compound & case & method & remark & Co-H bond distance [Å] & smallest bond length d(Co–Co) [Å] & length of the longest cobalt–cobalt bond [Å] \\
\hline
adsorbate-free Co (0001) facet & surface Co atom (bonded to H and 9 Co; level with the adsorbate-free surface's top heavy atom; one of 3 alike) beside the adsorbed product of the step SiHMe3 → SiMe3* + H*, 1.19 nm⁻² coverage & r²SCAN+rVV10 & the product may have lower forms & 1.73 & 2.41 & 2.47 \\